Compound, Case, Method, Remark, Result
amorphous SiO₂ with 4.1×10¹⁴ OH/cm², "reaction O-[C3H9Si]* + Co(iPr-amd)2 → O-Co(iPr-amd)* + [C3H9Si]iPr-amd (Co(iPr-amd)2 = bis(N,N'-diisopropylacetamidinato)cobalt) at a full inhibitor layer of (dimethylamino)trimethylsilane (bound by SiMe3(NMe2) + H* → SiC3H9* + C2H7N; 2.8 per nm²), in-plane cell area 1.45 nm²", optB88-vdW//r²SCAN+rVV10, not checked against measurements; its electronic state is in doubt; one patch of a glass that a learned potential made; the slab has a lower form, energy of the separated products relative to the separated reactants 1.13 eV
bare (100) face of TiN, "reaction Mo(CO)6 → Mo(CO)5* + CO*, surface cell area 1.16 nm², p = 10 Pa", transition-state theory on rev-vdW-DF2//r²SCAN+rVV10, "this method missed its lab check on sticking probabilities; a higher saddle may lie on the way; an unconfirmed saddle; the product can fall back, so it assumes a further step that takes 1 s", "base-10 logarithm of the per-site net rate in s⁻¹ at 150 °C, assuming no competing reactions 4.1; base-10 logarithm of the per-site net rate in s⁻¹ at 250 °C, assuming no competing reactions 1.4; base-10 logarithm of the per-site net rate in s⁻¹ at 350 °C, assuming no competing reactions -1.3; base-10 logarithm of the per-site net rate in s⁻¹ at 450 °C, assuming no competing reactions -3.3"